PBEsol gives CuAl2Se3I (space group Cm) (remark: doubtful) a static dielectric constant of 9. PBEsol predicts that orthorhombic MgSn2O5 (space group Cmcm) has a static dielectric constant of 10. r2SCAN gives rhombohedral LaAlIn2O6 (space group R-3) a static dielectric constant of 14. r2SCAN gives trigonal ZrTi2Pt3Si3 (space group P3m1) (+2% biaxial strain in the (0001) plane, other dimensions held) a static dielectric constant of 22. PBEsol gives tetragonal ordered Ba0.25Sr0.75S (space group P4/mmm) a static dielectric constant of 13. r2SCAN gives monoclinic Cu2Al2Se3S (space group Pm) a static dielectric constant of 6. r2SCAN gives Si9Ge3N16 (space group P1) a static dielectric constant of 8. r2SCAN predicts that triclinic RbPCl3F (space group P1) has a static dielectric constant of 20. PBEsol gives rhombohedral CdSb2PbO6 (space group R3) a static dielectric constant of 14. PBEsol predicts that Ba2ZnF6 (space group P-3m1) has a static dielectric constant of 16. r2SCAN predicts that GaSc4N5 (space group Imm2) has a static dielectric constant of 12. PBEsol gives Ca6S5Se (space group C2/m) (-3% uniaxial strain along [100]) a static dielectric constant of 12. PBEsol predicts that trigonal Li2TaNbO4 (space group P-3m1) (2 + 2 superlattice) has a static dielectric constant of 14. PBEsol predicts that CsH2P (space group Amm2) has a static dielectric constant of 10. PBEsol gives tetragonal K3VO4 (space group I-42m) (-1% biaxial strain in the (001) plane) a static dielectric constant of 6. PBEsol predicts that triclinic AgInGeTeS3 (space group P1) (remark: doubtful) has a static dielectric constant of 11.